Within r2SCAN+rVV10, Ag2Cu5 in I4/mmm is found to have a density of states N(E) averaged over approximately EF ± 0.2 eV of 0.282 states/eV per atom.
TaNbRu3Co3 in P-4m2 was studied in DFT-PBEsol, where its density of states N(E) averaged over approximately EF ± 0.2 eV equals 1.104 states/eV per atom.
Within DFT-HSE06, AuGeSb in F-43m is found to have a density of states N(E) averaged over approximately EF ± 0.2 eV of 0.188 states/eV per atom and an average Fermi velocity of 9.286 10⁵ m/s.
Sc2ZrPd in P4/mmm (-1% biaxial strain in the (001) plane) was studied in DFT-r2SCAN (remark: doubtful: the average over energy may be far from the value at the Fermi level itself, and can even change the other way), where its density of states N(E) averaged over approximately EF ± 0.2 eV equals 1.071 states/eV per atom.
Within BEEF-vdW, LaAg4Al2 in I4/mmm (in the LaPd4Al2 lattice) is found to have a density of states N(E) averaged over approximately EF ± 0.2 eV of 0.417 states/eV per atom.
Within DFT-HSE06, LaPt2Ga2 in P4/nmm is found to have a density of states N(E) averaged over approximately EF ± 0.2 eV of 0.508 states/eV per atom.
HfNi4Au in F-43m was studied in DFT-r2SCAN, where its density of states N(E) averaged over approximately EF ± 0.2 eV equals 0.597 states/eV per atom, its polycrystalline shear modulus in the Voigt-Reuss-Hill approximation equals 98.34 GPa, its VRH Young's modulus equals 255.4 GPa, its elastic modulus C11 equals 327.6 GPa, its elastic modulus C12 equals 153.3 GPa and its elastic modulus C44 equals 106.6 GPa.
Within DFT-PBEsol, Sc4Al3Ge in Pmm2 is found to have a density of states N(E) averaged over approximately EF ± 0.2 eV of 0.879 states/eV per atom.
As2Sb2Te3 in R-3m was studied in rVV10 (remark: doubtful), where its density of states N(E) averaged over approximately EF ± 0.2 eV equals 0.112 states/eV per atom.
LuZn4 in I4/mmm was studied in r2SCAN+rVV10, where its density of states N(E) averaged over approximately EF ± 0.2 eV equals 0.224 states/eV per atom.
Within HISS, Nb3MoAl2B2 in P3m1 is found to have a density of states N(E) averaged over approximately EF ± 0.2 eV of 0.305 states/eV per atom.
W4N3 in Cmmm was studied in r2SCAN-L, where its density of states N(E) averaged over approximately EF ± 0.2 eV equals 0.369 states/eV per atom.